First-principles data

a-SiO2 (1.4 free OH nm⁻²), etch step (*O)SiF3 + HF(g) + NH3(g) → *OH + NH3(g) + SiF4(g) (HF breaking the last Si-O back bond, with NH3 as the proton's relay; once the site has reacted with 2 HF), initial coordination shell of the reacting Si: 3 F at 1.56, 1.57 and 1.58 Å plus 1 O at 1.59 Å, scissile bond 1.59 Å, supercell area 1.45 nm² by rev-vdW-DF2//r2SCAN+rVV10 (remark: not checked against measurements; one patch of a glass that a learned potential made; one site of one small amorphous model; the surface is metastable, as it has a lower form) => coadsorption energy E_coads of both reactant molecules (negative = bound) -1.53 eV, relative energy of the separated products (separated reactants = 0) 0.03 eV
rhombohedral Bi2Te3 [R-3m], interstitial Au by DD-RSH-CAM (remark: a charge may not be stable; a lower state may be missing; a further charge may be stable; this method missed its lab check) => most positive stable charge state 1 e, lower end of the stable charge-state range -1 e